First-principles data

When a substitutional Zr impurity at the Al site in w-AlN (charge -1, spin 1, about C3v symmetry, nucleus: Al with 4 N at 1.83 to 1.90 Å, 3.2 Å from the atom with the most spin, mean of 6 alike) is calculated with HSE06 (remark: the isotropic part lacks core polarization), the isotropic ²⁷Al HFCC is 9.99 MHz and the ²⁷Al anisotropic hyperfine constant b (A∥ = a + 2b) is 0.61 MHz.